formula; space group; method; result
K3GdF6; P21/c; r2SCAN; J_s 0.43 T
FeCs2Br4; P-1, no. 2; r²SCAN+U+rVV10; "EFG V_zz (Fe) 19.4 ×10²¹ V/m²; EFG asymmetry parameter η at the Fe site 0.07"
MnCuBr6; P-1, no. 2; HSE06; largest unsigned sphere-projected magnetic moment among manganese sites 3.93 μB
Cr3Sr5F19; P1, no. 1; r²SCAN+U; "shortest Cr–F distance 1.84 Å; shortest Sr–F distance 2.32 Å"
PuYRb2S4; P2/m, no. 10; r²SCAN+rVV10; "3p-projected electron count per S site in the occupied bands 4.8; band center ε_3p − E_VBM of occupied S states -2.86 eV"
Tl2CuMn2Se6; C2/m; r2SCAN; "J_s 0.23 T; DOS spin polarization at E_F 65 %"
Pt4CuAl3; I4/mmm; r2SCAN; "interband part of Im ε(ω) at a photon energy of 0.5 eV 133; interband part of Im ε(ω) at a photon energy of 0.75 eV 72; interband part of Im ε(ω) at a photon energy of 1 eV 29; interband part of Im ε(ω) at a photon energy of 1.25 eV 19; interband part of Im ε(ω) at a photon energy of 1.5 eV 15; interband part of Im ε(ω) at a photon energy of 2 eV 11"
K2PbS2; P21/c; r²SCAN+rVV10; E_f -1.1 eV per atom
RbInSnAs2; C2/m; r²SCAN+rVV10; "theoretical smallest direct band-gap energy E_g,dir 0.45 eV; theoretical band-gap energy (incl. SOC) 0.27 eV"
CoMg23Y6; Fm-3m, no. 225; r2SCAN; "Y 4d PDOS at E_F (states/eV/Y atom) 1.27; Co 3d PDOS at E_F (states/eV/Co atom) 0.41"
Au4Ca3Ge4; Immm, no. 71; r2SCAN; theoretical band-gap energy (incl. SOC) 0.00 eV
CaLaF5; C2/c; r2SCAN; "average net Bader charge per Ca atom 1.74 e; average net Bader charge per La atom 2.35 e; average net Bader charge per F atom -0.82 e"
ScTiO; P4/nmm; r2SCAN; electronic DOS at the Fermi energy 0.61 per eV per atom
Ba5Al2Si7; C2/m; HSE06; theoretical E_g 0.0 eV
Ti3Ru2; P4/mmm; r2SCAN; compression modulus 191 GPa
In3Pt2Sc2Y; Amm2, no. 38; r2SCAN; theoretical E_g 0.0 eV